{"compound": "hexagonal TcBe4SrO7", "space_group": "P6_3mc", "method": "r²SCANh", "volume [Å³/atom]": 8.9}